First-principles data

Crystal  Space group  Theory  Shear modulus [GPa]  Tensile modulus [GPa]
MnZrO3  R3c, No. 161  r2SCAN  73  193
ZnBe2Si3N6  C2, No. 5  r2SCAN  161  391
MnPt2  P4/mmm, No. 123  r2SCAN  90  236
V3O5  Cmc21  r2SCAN+U  78  205
Co3Pt4Sb  I4/mmm, No. 139  r2SCAN  69  184
ThHf2Fe9  R3m, No. 160  r2SCAN  63  162
ScFe2Ge  P63/mmc, No. 194  r2SCAN  55  136
Be2CO4  I-42d, No. 122  r2SCAN  154  380